Computed values

* C at the (11-24)[1-100] symmetric tilt grain boundary in hcp Ru, most stable site, one solute atom per 0.65 nm²: r2SCAN shortest C-Ru distance from the solute 1.95 Å, Bader charge of the C solute -0.76 e, Voronoi volume of the C solute 10.3 Å³